Simulation summary

[r²SCAN+rVV10] Hf(NMe2)4 adsorbed on fluorinated monoclinic HfO2(-111), with 18.3 F per nm², coverage 0.76 per nm², intact (remark: the surface is metastable, as it has a lower form; a bond of the surface opens): minimum Hf-F distance between adsorbate Hf and surface F = 2.15 Å, minimum N-Hf distance between adsorbate N and surface Hf = 2.16 Å, largest change in Hf-N bond length on adsorption = 0.319 Å, largest change in C-N bond length on adsorption = 0.042 Å, largest change in C-H bond length on adsorption = -0.015 Å